Calculated properties

Compound; Symmetry; Case; Theory; Density of states within about 0.4 eV of the Fermi level [states/eV per atom]
Sc3TiN2; P63/mmc; at 6 GPa; GGA-PBEsol; 0.704